DFT (PBE) gives ZrTiO4 (space group Cmmm) (+1.6% biaxial strain in the (100) plane, other dimensions held) an energy relative to the unstrained structure of 9.142 meV atom⁻¹ and an average in-plane stress (σ$_{xx}$ + σ$_{yy}$)/2 (tensile > 0) of 7.862 GPa.
DFT (PBEsol) predicts that rhombohedral C$_8$PbSi$_7$ (space group R3m) has a density of 4.634 g/cc, a mean nearest-neighbour (NN) spacing of 1.897 Å, an a-axis lattice constant of 3.153 Å, a unit-cell parameter c of 62.42 Å and an average Pb-site bond length (4 nearest neighbors) of 2.157 Å.